Computed values

Compound	Case	Theory	Remark	Result
Cl2 adsorbed on a bare GaAs(110) slab	not dissociated, surface concentration 0.74E14 cm-2	r²SCAN+rVV10	at best metastable, as a reacted form is lower in r2SCAN+rVV10	shortest bond from adsorbate Cl to surface Ga 2.35 Å; largest change in Cl-Cl bond length on adsorption 0.292 Å
SiMe3Cl adsorbed on GaN(0001), with H on three in four of the top Ga atoms	not dissociated, surface concentration 0.95E14 cm-2	r²SCAN+rVV10	the slab has an unscreened polarization field; at best metastable, as a reacted form is lower in r2SCAN+rVV10; a bond of the surface opens	shortest bond from adsorbate Cl to surface Ga 2.51 Å; largest change in Si-Cl bond length on adsorption 0.070 Å; largest change in Si-C bond length on adsorption -0.011 Å